Simulation summary

compound & space group & system & method & remark & result \\
\hline
BaMgAg₂Al & I4̄m2 & - & PBEsol & - & ρ(300 K) 19.4 uOhm cm \\
2H-Ag & - & +2% (112̄0) biaxial strain, out-of-plane dimension fixed & LDA & - & mean density of states in a window of roughly ±0.2 eV centred on EF 0.275 states/eV per atom; avg. Fermi velocity vF 13.76 10⁵ m/s; strain energy Es 11.39 meV/atom; average in-plane stress (tensile positive) 5.363 GPa \\
Hg₃ZnTe₄ & Amm2 & - & rev-vdW-DF2 & - & volume 34.0 A^3/atom \\
Cd3HgSb4As4 & R3m & +1.5% biaxial strain in the (0001) plane & r2SCAN & doubtful & strain energy Es 2.545 meV/atom \\